Calculated properties

When MoCr3Li4O8 [R-3m] is calculated with HSE06 hybrid DFT, the formation energy from the elements is -2.20 eV per atom.